| crystal | symmetry | method | electron effective mass at 3° from [01−1] [mₑ] | electron effective mass at 25° from [1−1−1] [mₑ] | electron effective mass at 6° from [111] [mₑ] |
|---|---|---|---|---|---|
| triclinic RbCdGeP2 | P-1 | r2SCAN+rVV10 | 0.37 | 1.0 | 1.5 |